Task: estimate the PET-OMAD-S (machine-learned potential) result for the neutral point defect V_Sn (site 2 of 2) in TaSn₃S₈ [P3̄m1, no. 164] (36-atom supercell, elemental reference states) (remark: doubtful: it includes the strain energy of another functional's geometry).
Answer: formation energy E_f 6.34 eV

Q: What does PET-MAD-S 1.6 (machine-learned potential) give for the neutral point defect V_Hg (next to 1 Se and 3 Te) in CdHg₃Se₂Te₂ [R3m, no. 160] (32-atom supercell, elemental reference states)?
A: The formation energy E_f is 1.29 eV.

Task: estimate the r²SCAN result for the neutral point defect V_Au in ScIrAu₂ [P4/mmm, no. 123] (32-atom supercell, elemental reference states).
Answer: formation energy E_f 1.53 eV

Task: estimate the r²SCAN result for the neutral point defect V_As (site 3 of 3) in La₂AgCu₃As₄ [P4̄m2, no. 115] (30-atom supercell, elemental reference states).
Answer: formation energy E_f 2.36 eV

Q: What does PBEsol give for the neutral point defect V_As in ordered AlP₀.₇₅As₀.₂₅ [Pmm2, no. 25] (32-atom supercell, elemental reference states)?
A: The formation energy E_f is 3.73 eV.

Task: estimate the SevenNet-0 (machine-learned potential) result for the neutral point defect Hᵢ in manganese [Cmcm, no. 63] (24-atom supercell, elemental reference states).
Answer: formation energy E_f 0.01 eV

Q: What does vdW-DF3-opt2 give for the neutral point defect Cu_La (12-fold site) in La₃PdCu₃ [Imm2, no. 44] (35-atom supercell, elemental reference states) (remark: doubtful: it includes the strain energy of another functional's geometry)?
A: The formation energy E_f is 3.14 eV.

Task: estimate the PBEsol result for a neutral Si vacancy (site 1 of 3) in Nb2WSi3C6 [P3m1] (48-atom cell, from the pure elements).
Answer: formation energy E_f 5.82 eV

Task: estimate the PET-OMAD-S (machine-learned potential) result for the neutral point defect V_Te (site 3 of 7) in Mg₂CdHg₄Te₇ [R3m, no. 160] (42-atom supercell, elemental reference states).
Answer: formation energy E_f 1.27 eV

Task: estimate the MS-B86bl result for a neutral Mo vacancy (site 1 of 2) in TaMo2ReSe8 [Pmm2] (24-atom cell, from the pure elements) (remark: doubtful: it includes the strain energy of another functional's geometry).
Answer: formation energy E_f 4.07 eV

Q: What does HSE06+D3(BJ) give for the neutral point defect V_Se (site 2 of 9) in ordered PtSe₁.₈Te₀.₂ [P3m1, no. 156] (60-atom supercell, elemental reference states) (remark: doubtful: it includes the strain energy of another functional's geometry)?
A: The formation energy E_f is 2.66 eV.

Task: estimate the PET-OMat-S (machine-learned potential) result for the neutral point defect Rh_Ir in Ti₄IrRh [P4/mmm, no. 123] (24-atom supercell, elemental reference states).
Answer: formation energy E_f 0.26 eV

Q: What does PBEsol give for the neutral point defect V_Ca in Ca₂MgZnBi₄ [I4̄m2, no. 119] (32-atom supercell, elemental reference states)?
A: The formation energy E_f is 2.49 eV.

Q: What does PBEsol give for the neutral point defect V_Ag (site 5 of 5) in Ag₁₂GaSn₃ [P4/mmm, no. 123] (32-atom supercell, elemental reference states) (remark: doubtful)?
A: The formation energy E_f is 0.58 eV.

Q: What does PBEsol give for the neutral point defect V_Cd (site 1 of 5) in Cd₅Zn₂Se₃Te₄ [R3m, no. 160] (42-atom supercell, elemental reference states)?
A: The formation energy E_f is 3.13 eV.

Task: estimate the PBEsol result for a neutral Cu vacancy (next to 10 Cu and 2 Si) in Cu7Si [Fm-3m] (32-atom cell, Si-rich).
Answer: formation energy E_f 1.00 eV

Q: What does r²SCAN+SOC give for a neutral Ru-on-Ti antisite (site 2 of 2) in Ti3WRu4 [R-3m] (32-atom cell, from the pure elements) (remark: doubtful: it includes the strain energy of another functional's geometry)?
A: The formation energy E_f is 1.90 eV.

Q: What does r²SCAN give for a neutral Zn vacancy in BaAg10Zn2 [P-1] (26-atom cell, from the pure elements)?
A: The formation energy E_f is 0.95 eV.

Task: estimate the rVV10 result for the neutral point defect V_Se (site 1 of 4) in Sc₂GeSe₄ [R3m, no. 160] (28-atom supercell, elemental reference states).
Answer: formation energy E_f 2.21 eV

Q: What does PBEsol give for the neutral point defect V_Sc in Sc₂PdGa₃ [P6₃/mmc, no. 194] (36-atom supercell, elemental reference states)?
A: The formation energy E_f is 1.97 eV.

Task: estimate the rSCAN result for the neutral point defect Sn_Ag in AgSn₄Sb₅ [I4/mmm, no. 139] (50-atom supercell, elemental reference states) (remark: doubtful: it includes the strain energy of another functional's geometry).
Answer: formation energy E_f -0.71 eV

Q: What does r²SCAN give for a neutral F interstitial in ScMoO4F [C2/m] (28-atom cell, from the pure elements)?
A: The formation energy E_f is -0.10 eV.

Task: estimate the SOGGA result for the neutral point defect V_Ca in CaPd₂O₄ [I4₁/a, no. 88] (28-atom supercell, elemental reference states).
Answer: formation energy E_f 8.80 eV

Q: What does HSE06 give for the neutral point defect V_Mg (site 2 of 3) in Mg₅Pt₃ [P1̄, no. 2] (32-site supercell, μ_Pt at the Pt-rich limit) (remark: doubtful: it includes the strain energy of another functional's geometry)?
A: The formation energy E_f is 0.89 eV.